When the neutral Al vacancy (V(Al)) in CaCuZnAl [R3m] (32-atom cell, from the pure elements) is calculated with r2SCAN, the defect formation enthalpy ΔHf is 1.89 eV.
When the (010) Sr2GeO4 surface [Fddd] (5.2 Å film) is calculated with PBEsol, the ionization potential is 5.54 eV.
When a free-standing 2D crystal of Sb2Se3 [P2_1/c] (2 layers) is calculated with vdW-DF-C09, the electron affinity χ is 4.20 eV. When Sb2Se3 (Pnma) is measured, the electron affinity is 4.15 eV.
When La2Pd3Pt9Sb2 [I4/mmm] is calculated with r2SCAN, the calculated density is 15.30 g/cm3, the average nearest-neighbour interatomic distance is 2.839 Å, the unit cell dimension a is 5.862 Å, the unit-cell edge length c is 16.40 Å, the average nearest-neighbor distance around Pd (CN = 12) is 2.902 Å and the average nearest-neighbor distance around Pt (CN = 12) is 2.928 Å.
We ran PBEsol+DMFT on Ag substituting for Rh (site 2 of 5) in MoFeRh14 [P4/mmm] (1 in 28) and found that its maximum long-time d-shell magnetic moment in the paramagnetic phase is 2.587 μB and its largest instantaneous d-electron local moment is 2.849 μB.
When NbW3Mo8 [Cmmm] is calculated with LDA, the density of states N(E) averaged over approximately EF ± 0.4 eV is 0.570 states/eV per atom.
We ran r2SCAN on YZr2Pd9 [P4/mmm] and found that its unit cell dimension a is 4.029 Å and its unit-cell edge length c is 12.08 Å.
We ran r2SCAN+SOC on the (10-10) Y3RhPd2Sn3 surface [P-62m] (13.0 Å film) and found that its density of states N(E) averaged over approximately EF ± 0.2 eV is 0.502 states/eV per atom.
We ran r2SCAN on the neutral P vacancy (V(P)) (next to 1 Al, 2 Ga and 1 In) in InGa2Al2P5 [Cm] (30-atom cell) and found that its average outward displacement of the defect's nearest neighbors is -0.185 Å and its largest displacement of a host atom is 0.746 Å.
We ran r2SCAN on Sr5CaZn6 [Cmmm] and found that its cell volume per atom is 28.5 Å3/atom.
When ZrNbGa [P4/nmm] is calculated with GAM, the computed energy band gap is 0.00 eV.
We ran PBEsol on BaPt2As2 [I4/mmm] and found that its density of states N(E) averaged over approximately EF ± 0.4 eV is 0.477 states/eV per atom.
We ran PBEsol on Sr2CaAg2 [P4/mbm] and found that its density of states N(E) averaged over approximately EF ± 0.4 eV is 0.653 states/eV per atom.
When Ta incorporated on the Sc sublattice (Ta(Sc)) in Sc2FeRh5B2 [P4/mbm] (1 in 8) is calculated with r2SCAN, the substitutional energy is 1.73 eV.
When Li incorporated on the Hf sublattice (Li(Hf)) in Th3P4-type Hf3N4 (1 in 12) is calculated with optB88-vdW (remark: doubtful: it includes the strain energy of another functional's geometry), the substitutional energy is 5.68 eV.
When BaH4P2O8 [Pccn] is calculated with PBEsol+SOC, the computed largest energy gap near the Fermi level is 5.652 eV and the computed ε(lowest unoccupied) − ε(highest occupied) is 5.652 eV.
We ran PET-OMat-S (machine-learned potential) on GaAlS3 [R3c] and found that its cell volume per atom is 18.1 Å3/atom.
We ran optB88-vdW on a slab cut parallel to the (010) plane of Y2ScRh3 (about 14 Å thick ({110} on the underlying cubic axes)) and found that its computed energy band gap is 0.00 eV.
When the (110) Ag2Cu7 surface [I4/mmm] (5.8 Å film) is calculated with r2SCAN+SOC, the E_vac − EF is 4.58 eV.
We ran PBEsol+DMFT on CsVSSe2 [P-1] and found that its maximum long-time d-shell magnetic moment in the paramagnetic phase is 0.738 μB, its largest instantaneous d-electron local moment is 1.882 μB and its ratio of the quasiparticle effective mass to the band mass is 2.024.
When Cl incorporated on the Se sublattice (Cl(Se)) in a sheet of Pd2Te2SeS (1 in 4) is calculated with HISS (remark: doubtful), the E_vac − EF is 6.51 eV.
We ran PBEsol on the (100) surface of BaMgGa3 [I-4m2] (9.0 Å film) and found that its average nearest-neighbour interatomic distance is 2.799 Å, its slab thickness d between the centres of the outermost atoms is 7.146 Å and its minimum distance between any two atoms is 2.569 Å.
We ran r2SCAN on HgMg2CdTe4 [Cm] and found that its cell volume per atom is 34.5 Å3/atom.
We ran PBEsol on N incorporated on the O sublattice (N(O)) in KLi3Ta4O12 [Im-3] (1 in 24) and found that its cell spin magnetic moment is 0.999 μB and its maximum site-projected spin moment is 0.483 μB.
When the (11-20) CaZnAsH surface [R-3m] (10.2 Å film) is calculated with HISS, the computed lowest direct band-gap energy E_dir is 2.179 eV.
When Mn incorporated on the Mo sublattice (Mn(Mo)) in Ti4MoCu3 [P4/mmm] (1 in 4) is calculated with PBEsol, the substitutional energy is -0.29 eV.
When TiRh4Al5 [P4/mmm] is calculated with HSE06, the density of states N(E) averaged over approximately EF ± 0.2 eV is 0.241 states/eV per atom.
We ran r2SCAN on H incorporated on the O sublattice (H(O)) in CrGaB2O6 [R-3] (1 in 24) and found that its computed largest energy gap near the Fermi level is 1.104 eV and its computed ε(lowest unoccupied) − ε(highest occupied) is 0.422 eV.
When the (100) HgZnSeTe surface [Pmn2_1] (6.4 Å film) is calculated with LDA, the ionization potential is 5.35 eV.
When the (100) surface of BaCuPS4 [I-4] (10.1 Å film) is calculated with HSE06, the average nearest-neighbour interatomic distance is 2.239 Å, the slab thickness d between the centres of the outermost atoms is 8.712 Å and the minimum distance between any two atoms is 2.007 Å.
When C incorporated on the N sublattice (C(N)) (5-fold site) in Ca2NbN3 [Cmc2_1] (16.7% C) is calculated with r2SCANh, the computed largest energy gap near the Fermi level is 1.470 eV, the computed ε(lowest unoccupied) − ε(highest occupied) is 1.293 eV, the cell spin magnetic moment is 1 μB and the maximum site-projected spin moment is 0.487 μB.
When N incorporated on the O sublattice (N(O)) in CaBiO2I [Cmcm] (1 in 12) is calculated with SevenNet-0 (machine-learned potential), the substitutional energy is 4.42 eV.